Crystal	Symmetry	Case	Method	Remark	Substitution energy [eV]
Al9NbTiW	Cm	molybdenum incorporated on the niobium sublattice, 1 in 5	hybrid DFT (HSE06)	-	0.61
β-CCuNS	P6_3mc	tellurium incorporated on the sulfur sublattice, 1 in 8	DFT-PBEsol	-	1.18
D022 Al3Ta	-	tungsten incorporated on the tantalum sublattice, 1 in 9	DFT-PBEsol	-	0.80
Cu2GeTe3	Cm	beryllium incorporated on the germanium sublattice, 1 in 5	hybrid DFT (HSE06)	doubtful: it includes the strain energy of another functional's geometry	-0.19
HfNiSi2	P4/nmm	iron incorporated on the nickel sublattice, 1 in 8	r2SCAN+rVV10	-	0.64
ZnTiN2	Pna21	In substituting for Ti, 1 in 8	hybrid DFT (HSE06)	doubtful: it includes the strain energy of another functional's geometry	6.41
Ni4Si4V3	Immm	germanium incorporated on the silicon sublattice (8-fold site), 1 in 12	DFT (r2SCAN)	doubtful: it includes the strain energy of another functional's geometry	0.23
NiPt	C2/m	zinc incorporated on the nickel sublattice (next to 4 Ni and 8 Pt), 1 in 16	r2SCAN+rVV10	doubtful: it includes the strain energy of another functional's geometry	-0.80
Sr6RhPt	P-31c	Ag substituting for Pt, 1 in 4	DFT-PBEsol	-	1.41
BeCdMg2S4	R3m	manganese incorporated on the cadmium sublattice (site 1 of 2), 1 in 6	DFT (r2SCAN)	-	-0.78
Al2FeRu	Fm-3m	silicon incorporated on the aluminum sublattice, 1 in 16	MS-B86bl	doubtful: it includes the strain energy of another functional's geometry	-1.90
ordered Cd0.75Hg0.25Se0.5Te0.5	Cmm2	antimony incorporated on the tellurium sublattice, 1 in 8	mBEEF	doubtful: it includes the strain energy of another functional's geometry	1.55
Al2GaMgZn	I4mm	lithium incorporated on the magnesium sublattice, 1 in 5	DFT (LDA)	doubtful: it includes the strain energy of another functional's geometry	-0.19
La5Ru2Zn	Fmmm	Hf substituting for La (3-fold site), 1 in 20	MS-PBEl	doubtful: it includes the strain energy of another functional's geometry	0.50
ScSe	P6_3/mmc	sulfur incorporated on the selenium sublattice (site 1 of 2), 1 in 16	hybrid DFT (HSE06)	-	-0.80
InN3Sc2	P2/m	mercury incorporated on the indium sublattice, 1 in 4	DFT-PBEsol	-	2.97
CuHg2InS4	Pmn2_1	lead incorporated on the copper sublattice, 1 in 4	DFT (r2SCAN)	-	1.01
Pt2Si3	P6_3/mmc	gold incorporated on the silicon sublattice (4-fold site), 1 in 18	MACE-MPA-0 (machine-learned potential)	-	1.01
ordered Hg0.75Zn0.25Te	I-42m	copper incorporated on the mercury sublattice (site 1 of 2), 1 in 12	hybrid DFT (HSE06)	doubtful: it includes the strain energy of another functional's geometry	0.71
O6PdPt2Sr	Cmmm	bismuth incorporated on the palladium sublattice, 1 in 4	r2SCAN+rVV10	-	0.07
Ir3Mg2Ta2	R-3m	platinum incorporated on the iridium sublattice (11-fold site), 1 in 12	rev-vdW-DF2	doubtful: it includes the strain energy of another functional's geometry	-0.19
LaTiGe3	P63/mmc	Y substituting for La, 1 in 6	DFT (r2SCAN)	-	0.66
PtTe	R-3m	Ru substituting for Pt, 1 in 14	optB88-vdW	doubtful: it includes the strain energy of another functional's geometry	1.24
Cu6Zn	R-3	lithium incorporated on the zinc sublattice, 1 in 4	DFT-PBEsol	-	0.20